clean W(100), one impact of a neutral 15 eV He atom, incident along the normal, on a line that passes 1.08 Å from W at the top and 1.44 Å from W 1.5 Å below the top, slab at 0 K; r2SCAN molecular dynamics (remark: one trajectory, not a mean); greatest depth of the He (below the host's highest atom, negative above it): 0.36 Å; closest approach of the projectile to any W atom: 1.20 Å; greatest recoil energy of any of the slab's W atoms: 0.93 eV